DFT results

compound, symmetry, case, method, remark, result
rhombohedral YCu3Au2(20-25) surface, "R3m, #160", -, r2SCAN meta-GGA, -, specific surface energy 1.5 J/m^2
rhombohedral Zr2BeAl3, "R-3m, #166", -, r2SCAN meta-GGA, -, shear modulus G 108 GPa; E-modulus 250 GPa
tetragonal PrNiGa, "P4/nmm, #129", hydrogen interstitial defect (H(i)), r2SCAN meta-GGA, 4f moments left out, change in the cell's net magnetic moment due to a single hydrogen interstitial 0.00 μB
rhombohedral MoCo3Ni8, "R-3m, #166", -, r2SCAN meta-GGA, -, shear modulus G 87 GPa; E-modulus 230 GPa
orthorhombic Rb2TiO3, "Cmcm, #63", -, DD-r2SCANH with spin-orbit coupling, -, offset of the lowest direct gap above the band gap computed with DD-r²SCANH 0.00 eV
tetragonal Ba2ZrSe2S2, "I4/mmm, #139", -, "the study of doping limits (r2SCAN, against HSE06's band edges)", -, "p-type Fermi-level pinning energy above the valence-band maximum 0.23 eV; upper limit of the Fermi level under n-type doping, measured down from the CBM -1.34 eV"
rhombohedral ZrPbB, "R-3m, #166", -, DFT (PBEsol), -, atomic volume 18 Å³/atom
monoclinic KAcN2H2, "Cm, #8", -, r2SCAN meta-GGA, -, formation energy per atom -0.7 eV per atom